The reaction [C5H7O2]* + Ru(tmm)(CO)3 → [C5H7O2]Ru(tmm)(CO)2* + CO (Ru(tmm)(CO)3 = tricarbonyl(trimethylenemethane)ruthenium) at a full inhibitor layer of acetylacetone (enol) (bound by Hacac + OH* → C5H7O2* + H2O; 3.3 per nm²), less one molecule per cell, on amorphous HfO2 with 6.7 OH/nm² (1.19 nm² cell) was studied in ωB97M-V//r²SCAN+rVV10 (remark: not checked against measurements; an unconfirmed saddle; one patch of a glass that a learned potential made), where its apparent activation energy relative to the separated reactants equals 1.48 eV and its activation barrier relative to the adsorbed state equals 2.06 eV.
Within B2GP-PLYP-D3(BJ)//ωB97X-D3(BJ), the gas-phase dissociative electron attachment e⁻ + SiF3(dmae) → SiF3⁻ + dmae (dmae: 2-dimethylaminoethoxo) (remark: not checked against measurements) is found to have a thermochemical reaction threshold ΔE(0 K) of 3.32 eV.
Within DFT (r2SCAN), a Ga atom (bonded to 4 O at 1.82 to 1.88 Å) in amorphous InGaZnO4 (cooled at 270 K/ps) (defect-free, quenched sample 3) (remark: such values missed their lab check; a learned potential made the glass) is found to have a quadrupole interaction constant C_Q of the ⁷¹Ga nucleus of -16.2 MHz and a quadrupolar asymmetry parameter ηQ of 0.85.
An O atom (neighbours Ga at 1.88 Å (which has 5 O), Ga at 1.89 Å (5 O), Ga at 2.02 Å (5 O); H at 2.18 Å; 2.18 Å from the defect) at interstitial H (charge 0; as H on metal; nearest metals Zn at 2.0 Å, Ga at 2.1 Å, Ga at 2.6 Å, Ga at 2.9 Å and Ga at 3.2 Å) in amorphous In-Ga-Zn-O (In:Ga:Zn = 1:4:1) was studied in HSE06 on r²SCAN geometries (remark: a learned potential made the glass; this form is never the stable one in HSE06), where its s-channel spin population in the atom's projector augmented-wave sphere equals 0.006 electrons and its p-orbital spin population in the atom's PAW sphere equals 0.102 electrons.
An O atom (bonded to 2 In and 1 Zn; 2.82 Å from the defect) at an O vacancy holding two H (charge 0; as two H on metals; the missing O was bonded to 3 In; nearest metals In at 2.0 Å, In at 2.4 Å, In at 2.5 Å, In at 2.6 Å and In at 3.1 Å) in amorphous In-Ga-Zn oxide (In:Ga:Zn = 5:1:6) was studied in DFT (r2SCAN) (remark: not checked against measurements; a learned potential made the glass; includes a lasting rearrangement of the glass; with the core hole its sign may differ), where its initial-state oxygen 1s core-electron binding energy minus its mean value in the film without defects equals -0.23 eV and its change in the atom's initial-state O 1s binding energy on introducing the defect equals -0.10 eV.
the reaction TaBr2* → TaBr* + Br* on Al-terminated Al3Ta(110) was studied in r²SCAN+rVV10//rev-vdW-DF2 (remark: this method puts whole depositions too far uphill), where its reaction energy for separately adsorbed reactants and products equals 0.39 eV.
Within a collision-limit estimate on ωB97M-V//PBE0-D3(BJ), the gas-phase reaction Si(NHiPr)(OMe)3 → Si(OMe)3 + NHiPr (remark: not checked against measurements) is found to have an upper-bound log10 k(p→∞) at 200 °C, with k in s⁻¹ of -31.1, an upper-bound log10 k(p→∞) at 300 °C, with k in s⁻¹ of -22.1 and an upper-bound log10 k(p→∞) at 400 °C, with k in s⁻¹ of -15.8.
Within ωB97M-V//ωB97X-D3(BJ), gaseous GaCl2(OiPr) (name: dichloro(isopropoxo)gallium) (remark: not checked against measurements) is found to have a vertical ionisation energy (VIE) of 10.43 eV, a vertical electron affinity of 0.05 eV, an adiabatic electron affinity (EA_a) of 1.52 eV and an anion vertical detachment energy of 3.00 eV.